Calculated properties

Calculations on the reaction AlH2(hfac)* → AlH(hfac)* + H* on Cu(111) (hfac: hexafluoroacetylacetonate) with harmonic transition-state theory on r2SCAN+rVV10//rev-vdW-DF2 (remark: the same calculation in rev-vdW-DF2 missed its lab check on barriers; a bond is so stretched that an adsorbate may be little more than its pieces; the saddle is mainly another motion than the bond's breaking) yield a decadic logarithm of the forward rate coefficient in s⁻¹ at 200 °C of 12.8, a decadic logarithm of the forward rate coefficient in s⁻¹ at 300 °C of 12.8 and a decadic logarithm of the forward rate coefficient in s⁻¹ at 400 °C of 12.9.
Calculations on the Na(i)–Al(Si) pair in alpha-quartz SiO2 (charge -1, spin 1/2, about C1 symmetry, nucleus: O with 1 Si at 1.65 Å, 1 Al at 1.72 Å and 1 Na at 2.19 Å, 1.65 Å from the atom with the most spin) with r2SCAN on HSE06 geometries (remark: this charge is never the stable one) yield an e²qQ/h for ¹⁷O of -4.32 MHz and a net spin within the atom's Voronoi cell of 0.024 electrons.
With rev-vdW-DF2//r2SCAN+rVV10, we obtain for the ligand transfer F* + Hhfac → hfac* + HF, which hands hfac to a top Ga atom (originally bonded to 3 N and 3 F) on 3/4-ML F-covered GaN(0001) (ML = one F per top Ga) (in-plane supercell area: 1.40 nm2) (remark: r2SCAN+rVV10 missed its lab check on barriers; a higher saddle may lie on the way; other bonds change too; the polar slab has an unscreened field) an activation energy E_a, referenced to the adsorbed state of 0.36 eV, a reverse barrier from the adsorbed products of 1.03 eV and an E_a,overall (largest rise from any state to a later one, incl. desorption) of 1.20 eV.
Calculations on the v(Ga)–As(Ga) pair in zinc-blende GaAs (charge -2, spin 1/2, about Cs symmetry, nucleus: As with 4 As at 2.50 to 2.58 Å, part of the defect, 2.58 Å from the atom with the most spin) with HSE06 (remark: the isotropic part lacks core polarization; in a test radical the isotropic part was over 25% off the all-electron value) yield an isotropic part of the ⁷⁵As hyperfine interaction of 2534 MHz and an axial hyperfine interaction parameter b for ⁷⁵As (where A∥ = a + 2b) of 16.8 MHz.